Simulation summary

| formula | space group | system | method | remark | result |
|---|---|---|---|---|---|
| hydroxylated α-cristobalite SiO₂(101) surface with a single-silanol density of 4.9 OH/nm² | - | etch step (*CH2)2(*O)SiF + HF(g) + H2O(g) → (*CH2)(*O)SiF2 + *CH3 + H2O(g) (HF breaking the Si-C back bond, with H2O as the proton's relay; CH2 in place of two of the site's O neighbours), 1.63 nm² cell | HSE06-D3(BJ)//r2SCAN+rVV10 | r2SCAN+rVV10 missed its lab check on barriers | E(TS) − E(adsorbed state) 2.31 eV; energy of the transition state relative to the isolated reactants 1.03 eV; ETS − E_products(ads) 2.38 eV |
| diamond cubic Si | Fd-3m | interstitial N next to interstitial O, charge -1, Cs symmetry | r2SCAN | - | mean bond length d_O–Si from the defect O to its 2 nearest Si atoms (64-atom host supercell, 1×1×1 k-mesh) 1.647 Å; mean bond length d_N–Si from the defect N to its 3 nearest Si atoms (64-atom host supercell, 1×1×1 k-mesh) 1.737 Å; net integrated spin magnetization 0 μ_B |